DFT results

| Compound | Symmetry | Case | Method | Remark | Result |
|---|---|---|---|---|---|
| AlRuSr2O6 | Fm-3m | V_Al (q = 0) center, 40-atom simulation cell | N12 | not the ground state; doubtful: the moment doesn't fit the electron count, so bands are partly filled on this k-mesh | total spin magnetic moment of the cell 5.553 μB; highest spin magnetic moment among all atomic sites 0.999 μB |
| Sn2Pb3S2Te3 | Cm | (010) surface plane, t_film = 4.4 Å | PBEsol | - | VBM depth below vacuum 4.65 eV |
| SnZrSe4 | Cmc21 | - | rVV10 | - | atomic volume 27.4 Å³/atom |
| w-BN | P63mc | Cl substituting for N, 2.78% Cl | PBEsol | doubtful: the cell's symmetry or starting geometry may have kept it from a lower structure | total spin magnetic moment of the cell 0.121 μB; highest spin magnetic moment among all atomic sites 0.012 μB |